| formula | symmetry | case | method | remark | result |
|---|---|---|---|---|---|
| Al₃O₆Sc | R3 | - | MACE-MPA-0 (machine-learned potential) | - | lowest optical-branch frequency at the BZ center (negative for an imaginary mode) 225.6 cm-1 |
| ordered Sn₀.₅Si₀.₅O₂ | Cmmm | -2% biaxial strain in the (001) plane | DFT (PBEsol) | - | lowest optical-branch frequency at the BZ center (negative for an imaginary mode) 120.6 cm-1; mean clamped-ion dielectric constant 4.009 |
| Li2CdSiS4 | I-4 | - | MACE-MPA-0 (machine-learned potential) | - | lowest optical-branch frequency at the BZ center (negative for an imaginary mode) 86.41 cm-1 |
| ordered Sn₀.₂₅Si₀.₇₅ | Fmm2 | +3.6% shear strain between [100] and [001] | PET-MAD-S 1.6 (machine-learned potential) | - | lowest optical-branch frequency at the BZ center (negative for an imaginary mode) 112.0 cm-1 |
| CoCuPd | P-3m1 | - | MACE-MPA-0 (machine-learned potential) | - | lowest optical-branch frequency at the BZ center (negative for an imaginary mode) 52.49 cm-1 |
| MgO₃Si | Cm | - | MACE-MPA-0 (machine-learned potential) | - | lowest optical-branch frequency at the BZ center (negative for an imaginary mode) 82.46 cm-1 |
| ordered Ge₀.₇₅Si₀.₂₅ | P-4m2 | - | GFN1-xTB (tight binding) | - | lowest optical-branch frequency at the BZ center (negative for an imaginary mode) 60.47 cm-1 |
| AlGaCO | R3m | at 20 GPa | DFT (PBE) | - | lowest optical-branch frequency at the BZ center (negative for an imaginary mode) 144.0 cm-1 |
| Ba₃Cl₂In₂O₅ | I4/mmm | - | DFT (PBEsol) | doubtful | lowest optical-branch frequency at the BZ center (negative for an imaginary mode) 17.43 cm-1 |
| ordered InGa₀.₅Al₀.₅O₃ | P-6m2 | +1.6% uniaxial strain along [0001], other dimensions held | DFT (PBE) | - | lowest optical-branch frequency at the BZ center (negative for an imaginary mode) 83.19 cm-1; mean clamped-ion dielectric constant 4.358; orientationally averaged refractive index in the long-wavelength limit 2.087 |
| S₄SnZr | Imma | on the lattice of TiSnS4 | MACE-MPA-0 (machine-learned potential) | - | lowest optical-branch frequency at the BZ center (negative for an imaginary mode) 48.28 cm-1 |
| alpha-BeI₂ | - | - | PBE+D3(BJ) | - | lowest optical-branch frequency at the BZ center (negative for an imaginary mode) 44.17 cm-1 |
| TiSi | Cmmm | -1.2% uniaxial strain along [001] | MACE-MPA-0 (machine-learned potential) | - | lowest optical-branch frequency at the BZ center (negative for an imaginary mode) 150.2 cm-1 |
| β-GaAlO3 | C2/m | +2.4% biaxial strain in the (010) plane | DFT (PBE) | - | lowest optical-branch frequency at the BZ center (negative for an imaginary mode) 117.9 cm-1 |
| CaO₈PbPt₃ | R3m | - | SevenNet-0 (machine-learned potential) | - | lowest optical-branch frequency at the BZ center (negative for an imaginary mode) 75.03 cm-1 |
| AlB2-type TaB2 | P6/mmm | - | PET-MAD-S 1.6 (machine-learned potential) | - | lowest optical-branch frequency at the BZ center (negative for an imaginary mode) 417.7 cm-1 |